Calculated properties

formula; symmetry; case; functional; remark; result
InGa3N2Sb2; Cm; -; r2SCAN meta-GGA; -; N(E) within ~0.2 eV of EF 0.124 states/eV per atom
Sc2InGa4AlAs8; Pm; -; r2SCAN meta-GGA; -; "directionally averaged hole effective mass (harmonic mean) 0.263 m0; mixing enthalpy with respect to Pm In3Ga4AlAs8 and Pm Sc3Ga4AlAs8 6.747 meV per atom"
Ir6Al2B; Fm-3m; -; r²SCAN+rVV10; -; N(E) within ~0.2 eV of EF 0.510 states/eV per atom
Cr2InCl6(11-20); P-31m; 12.4 Å film; r2SCAN meta-GGA; -; surface energy σ 0.1 J/m²
ScCrO3; Pnma; (001) surface, 5.0 Å film; HISS; not the ground state; electron affinity 2.8 eV
Ti3Pt5Ag4; Cm; -; DFT (PBEsol); -; "N(E) within ~0.4 eV of EF 0.772 states/eV per atom; mixing enthalpy with respect to Cmmm Pt2Ag and Cmmm Ti2Ag -401.3 meV per atom"
ScAgTe2(001); P-42_1m; 13.7 Å film; mBEEF; -; E_vac − E_VBM 5.3 eV
CdI2-type palladium ditelluride; -; Fe substitutional on Pd, 1 in 9; rMS-RPBEl; -; N(E) within ~0.4 eV of EF 0.454 states/eV per atom
Ruddlesden-Popper Ba2SnO4; I4/mmm; (100) surface, 6.2 Å film; MS1; -; E_vac − E_VBM 3.9 eV
yttrium disulfide; P2_1/c; -; PET-MAD-S 1.6 (machine-learned potential); -; E_form -2.0 eV/atom
Ti4Mo3; -; (10-11)-oriented slab, about 11 Å thick ({433} on the underlying cubic axes); r2SCAN meta-GGA; -; workfunction 3.2 eV
LaLuSc2Se6; P3m1; -; WC; -; "theoretical maximum gap around the Fermi energy 0.850 eV; theoretical energy of the lowest unoccupied state relative to the highest occupied state 0.850 eV"